1. the reaction IrCl(CO)3* → Ir(CO)3* + Cl* on Ir(111) precovered with 7.8 Si per nm², 1.03 nm² cell: optB88-vdW//rev-vdW-DF2 (remark: the same calculation in rev-vdW-DF2 missed its lab check on clean surfaces' barriers; a bond is so stretched that an adsorbate may be little more than its pieces; it may split as it lands; the surface itself rearranges) activation energy (E$_a$) relative to the adsorbed reactant state 0.01 eV
2. *PF$_3$ → *PF$_2$ + *F on the Al/Ru-terminated RuAl(110) facet: RPBE//rev-vdW-DF2 activation energy (E$_a$) relative to the adsorbed reactant state 0.76 eV, transition-state energy relative to the gas-phase reactant -0.74 eV
3. reaction Ru(dmpd)2* → Ru(CH3C(CH2)CHC(CH2)CH2)(dmpd)* + H* on Ru(10-15) precovered with 5.9 O per nm², 1.69 nm² cell, dmpd: 2,4-dimethylpentadienyl: optB88-vdW//rev-vdW-DF2 (remark: the same calculation in rev-vdW-DF2 missed its lab check on clean surfaces' barriers; the layer rearranges into a higher form than its reference, and a lower one may exist; the search may have missed a lower arrangement of the layer) activation energy (E$_a$) relative to the adsorbed reactant state 0.61 eV, transition-state energy relative to the gas-phase reactant -2.11 eV
4. the reaction CH3OH* → CH3O* + H* on Mo(321) precovered with 10.8 F per nm², 1.11 nm² cell: RPBE//rev-vdW-DF2 (remark: the reactant is unbound in this method, so this means little) activation energy (E$_a$) relative to the adsorbed reactant state 0.78 eV
5. HCHO* → HCO* + H* on Rh(111) already carrying 6.0 × 10¹⁴ Cl adatoms/cm², surface cell area 1.01 nm²: optB88-vdW//rev-vdW-DF2 (remark: the same calculation in rev-vdW-DF2 missed its lab check on clean surfaces' barriers) activation energy (E$_a$) relative to the adsorbed reactant state 0.30 eV, reverse reaction barrier with respect to separately adsorbed products 0.67 eV, ΔΔE_TS (covered − clean, each vs. gas phase) 0.48 eV
6. *Hf(NH$_3$)I$_2$ → *Hf(NH$_3$)I + *I on the Hf/N-terminated HfN(100) facet: RPBE//rev-vdW-DF2 activation energy (E$_a$) relative to the adsorbed reactant state 0.37 eV
7. *SiClN(CH$_3$)$_2$ → *SiN(CH$_3$)$_2$ + *Cl on the Co/Si-terminated CoSi$_2$(110) facet: RPBE//rev-vdW-DF2 activation energy (E$_a$) relative to the adsorbed reactant state 0.12 eV
8. Si$_2$H$_6$* → SiH$_3$SiH$_2$* + H* on Si-terminated tetragonal WSi$_2$(112) with 9.6 preadsorbed Si atoms/nm², surface cell area 1.24 nm²: r2SCAN+rVV10//rev-vdW-DF2 (remark: the same calculation in rev-vdW-DF2 missed its lab check on clean surfaces' barriers; the surface itself rearranges) activation energy (E$_a$) relative to the adsorbed reactant state 0.26 eV, reverse reaction barrier with respect to separately adsorbed products 1.38 eV, transition-state energy relative to the gas-phase reactant -0.46 eV, ΔΔE_TS (covered − clean, each vs. gas phase) -0.38 eV